DFT results

| formula | space group | measured | method | remark | formation enthalpy [eV per atom] |
|---|---|---|---|---|---|
| AgCuHgHfS4 | I-4, No. 82 | - | PBEsol | - | -0.62 |
| ZnPtF6 | R-3, No. 148 | - | PBEsol | - | -1.72 |
| Cd2BiPS6 | Cmc21 | - | r2SCAN | doubtful: it includes the strain energy of another functional's geometry | -0.45 |
| Ag3Cu2NiSn2 | R3m, No. 160 | - | SevenNet-l3i5 (machine-learned potential) | - | 0.03 |
| C3H20N4S10 | Fmm2, No. 42 | - | LDA | doubtful: it includes the strain energy of another functional's geometry | -0.37 |
| Cu2MgGeS2Se2 | C2, No. 5 | - | PBEsol | - | -0.55 |
| Ag3BiSe4 | I-42m | - | SCAN+rVV10 | doubtful: it includes the strain energy of another functional's geometry | -0.03 |
| Ta4Se3S5 | R3m, No. 160 | - | PET-MAD-S 1.6 (machine-learned potential) | doubtful: it includes the strain energy of another functional's geometry | -1.09 |
| ZrSnTe4 | Imm2, No. 44 | - | LDA | doubtful: it includes the strain energy of another functional's geometry | -0.53 |
| CoNiPt2 | P-1, No. 2 | - | PET-OMat-S (machine-learned potential) | - | -0.08 |
| fluorite-type PbO2 | - | PbO2 (P42/mnm): formation enthalpy = -66.3 kcal/mol, or -0.958 eV/atom (298 K) | RPA@r2SCAN | - | -0.84 |
| CaMgPd2Si2 | P-3m1, No. 164 | - | SCAN+rVV10 | doubtful: it includes the strain energy of another functional's geometry | -0.74 |
| AgScF4 | P4/mmm, No. 123 | - | PBEsol | - | -2.84 |
| K2CdSnCl6 | R3, No. 146 | - | r2SCAN | - | -1.63 |
| CuNi5Al2 | I4/mmm, No. 139 | - | r2SCAN | - | -0.40 |
| CdGaPTe | R3m, No. 160 | - | PET-OMAD-S (machine-learned potential) | - | -0.23 |